DFT results

CuAl3As2S2 in P-4m2 / r2SCAN meta-GGA (remark: without LO-TO splitting) / highest-frequency Γ mode without LO–TO splitting: 443 1/cm